Simulation summary

alpha-quartz silica in P3_221, defect pair of phosphorus replacing silicon and magnesium replacing silicon, total magnetic moment 1 μB for q = 0 and 0 μB for q = -1 by DD-r²SCAN (remark: such values missed their lab check) → emission width at 0 K (electron capture at charge 0) 0.72 eV, emission width at 0 K (hole capture at charge -1) 0.66 eV
the reaction CH3OH* → CH3* + OH* on Rh(111) precovered with 2.5 Me-amd per nm², 1.57 nm² cell, Me-amd: N,N'-dimethylacetamidinate by harmonic transition-state theory on r²SCAN+rVV10//rev-vdW-DF2 (remark: the same calculation in rev-vdW-DF2 missed its lab check on clean surfaces' barriers; the barrier may be too high, as the path starts above the reactants' lowest state; the slab's lower magnetic state isn't used) → log10 of the forward rate constant in s⁻¹ (200 °C) -7.4, log10 of the forward rate constant in s⁻¹ (300 °C) -3.9, log10 of the forward rate constant in s⁻¹ (400 °C) -1.5, log10 of the backward rate constant in s⁻¹ (300 °C, per site at unit coverages) -7.0, log10 of the reaction probability per collision from the gas (300 °C, if the layer doesn't block it) -12.4
zinc-blende InP in F-43m, Ga on P's site, in its lowest form at each charge by DD-r²SCAN (remark: the spin is unsure) → transition level above valence band (0/-1) 0.80 eV, pressure coefficient of the transition level's height above the valence band (0/-1) -2 meV/GPa, pressure coefficient of the transition level's depth below the conduction band (0/-1) 89 meV/GPa
MoP in P-6m2, dissolved Ir, rich limits set by the pure elements or spontaneous vacancies, ignoring other compounds by optB86b-vdW on r²SCAN geometries (remark: the same calculation in r2SCAN missed its lab check; this route is in doubt) → equilibrium activation energy of diffusion by Mo vacancies, from its most stable site (Mo-rich) 5.83 eV, equilibrium activation energy of diffusion by P vacancies, from its most stable site (Mo-rich) 3.92 eV, equilibrium activation energy of diffusion by Mo vacancies, from its most stable site (P-rich) 4.46 eV, equilibrium activation energy of diffusion by P vacancies, from its most stable site (P-rich) 8.04 eV